DFT-PBEsol predicts that VAl [P$\bar{6}$m2] (+1.5% biaxial strain in the (0001) plane) has a lowest zone-center optical phonon frequency (negative if imaginary) of 203.7 1/cm.

DFT-r2SCAN gives ScCu$_2$GaO$_4$ [P$\bar{3}$m1] (+3% biaxial strain in the (0001) plane, other dimensions held) a lowest zone-center optical phonon frequency (negative if imaginary) of 56.60 1/cm.

GFN1-xTB (tight binding) gives a two-dimensional crystal of PtSe$_2$ (-1% biaxial strain in its plane) a lowest zone-center optical phonon frequency (negative if imaginary) of 144.9 1/cm.

DFT-PBEsol gives ZrCrN$_2$ [P4/mmm] a lowest zone-center optical phonon frequency (negative if imaginary) of 158.4 1/cm.

MACE-MPA-0+D3(BJ) (machine-learned potential) gives CsLiTa$_2$O$_6$ [Fm$\bar{3}$m] a lowest zone-center optical phonon frequency (negative if imaginary) of -219.0 1/cm.

PBE+D3(BJ) predicts that LuScO$_2$Br$_2$ [P4mm] has a lowest zone-center optical phonon frequency (negative if imaginary) of 36.17 1/cm, a ⟨ε$_∞$⟩ of 4.562, a mean long-wavelength refractive index of 2.136 and a signed birefringence (n$_ε$ − n$_ω$) of -0.222.

EAM (force field) predicts that PtAgCu$_3$ [R3m] has a lowest zone-center optical phonon frequency (negative if imaginary) of 41.41 1/cm.

GFN1-xTB (tight binding) gives InGaN$_2$ [R$\bar{3}$m] (at 16 GPa) a lowest zone-center optical phonon frequency (negative if imaginary) of 126.3 1/cm.

DFT-PBE predicts that SnPbHf$_2$O$_6$ [Amm2] has a lowest zone-center optical phonon frequency (negative if imaginary) of -100.2 1/cm.

vdW-DF-cx gives WMoN$_2$ [Pmm2] a lowest zone-center optical phonon frequency (negative if imaginary) of 114.9 1/cm.

DFT-PBE gives α-Ga a lowest zone-center optical phonon frequency (negative if imaginary) of 68.26 1/cm.

EAM (force field) gives Fe$_2$Pt$_3$Ni$_3$ [Pmm2] a lowest zone-center optical phonon frequency (negative if imaginary) of 71.23 1/cm.

MACE-MPA-0 (machine-learned potential) gives rutile TiO$_2$ [P4$_2$/mnm] (+2.25% biaxial strain in the (001) plane, other dimensions held) a lowest zone-center optical phonon frequency (negative if imaginary) of -166.5 1/cm.

rev-vdW-DF2 gives MoSSe [P$\bar{6}$m2] a lowest zone-center optical phonon frequency (negative if imaginary) of 24.94 1/cm.

MACE-MPA-0+D3(BJ) (machine-learned potential) gives B20 RuGe [P213] a lowest zone-center optical phonon frequency (negative if imaginary) of 124.3 1/cm.

SevenNet-l3i5 (machine-learned potential) gives NaScTi$_2$O$_6$ [P4/mmm] a lowest zone-center optical phonon frequency (negative if imaginary) of -274.3 1/cm.